CsAgO (#139), N substituting for O (N_O), under the most favorable growth conditions for the defect by r²SCAN+rVV10 with HSE06 band edges => formation energy with the Fermi level at midgap 3.46 eV
Tl3BS3 (#11), B monovacancy (V_B), under the most favorable growth conditions for the defect by r²SCAN with HSE06 band edges => formation energy with the Fermi level at midgap 0.51 eV
MgCdZn2Te4 (#121), Zn-on-Mg antisite (Zn_Mg), under the most favorable growth conditions for the defect by r²SCAN+rVV10 with HSE06 band edges => formation energy with the Fermi level at midgap -0.04 eV
YGG (Y3Ga5O12), F substituting for O (F_O), under the most favorable growth conditions for the defect by r²SCAN with HSE06 band edges => formation energy with the Fermi level at midgap -0.17 eV
Sr3(BO3)P (#194), P-on-O antisite (P_O), under the most favorable growth conditions for the defect by r²SCAN with HSE06 band edges (remark: further charges may be stable) => formation energy with the Fermi level at midgap 2.41 eV
Sr3P4 (#43), N substituting for P (N_P), 16b site (0.09, 0.17, 0.99), under growth conditions most favorable to the defect by r²SCAN+rVV10 with HSE06 band edges => formation energy with the Fermi level at midgap 1.73 eV
Be(H2PO2)2 (#92), O monovacancy (V_O), Wyckoff position 8b (0.06, 0.71, 0.97), chemical potentials fixed by the host's decomposition products by r²SCAN+rVV10 with HSE06 band edges (remark: further charges may be stable) => formation energy with the Fermi level at midgap 1.33 eV
NaCuTiS3 (#62), Mg substituting for Na (Mg_Na), under the most favorable growth conditions for the defect by r²SCAN with HSE06 band edges (remark: further charges may be stable) => formation energy with the Fermi level at midgap 0.58 eV
Sr2CaP2 (Ibam), Sr on Ca's site, in the growth that favours it most by r²SCAN+rVV10 with HSE06 band edges => formation energy with the Fermi level at midgap 0.28 eV
diamond-cubic Ge, As on a lattice site (As_Ge), under the most favorable growth conditions for the defect by r²SCAN with HSE06 band edges (remark: further charges may be stable) => formation energy with the Fermi level at midgap 0.60 eV
Ag2CdZn3Ga2S8 (#1), Ga monovacancy (V_Ga), 1a site at x = 0.49, y = 0.34, z = 1.0, growth conditions giving the lowest defect formation energy by r²SCAN with HSE06 band edges => formation energy with the Fermi level at midgap 2.29 eV
Cu2CdGeTeSe3 (#8), Li substituting for Cd (Li_Cd), under the most favorable growth conditions for the defect by r²SCAN+rVV10 with HSE06 band edges => formation energy with the Fermi level at midgap 0.21 eV